DFT results

C-doped asymmetric (8 $\bar{9}$ 1 5)/(4 $\bar{3}$ $\bar{1}$ $\bar{1}$5) grain boundary (86°) in hcp Ru, lowest-energy configuration from the search, coverage 1.93 nm⁻² by RPBE (remark: not checked against measurements) -> segregation energy per solute, mean, from its most favourable site in bulk Ru (negative if bound) -1.36 eV